Simulation summary

With HSE06, we obtain for a F–C defect pair (F_{i}–C_{O}) in monoclinic hafnium oxide (remark: C_O–F_i(+1) can rearrange into a lower defect; C_O–F_i can rearrange into a lower defect) a total magnetic moment in charge state +1 of 2 μB.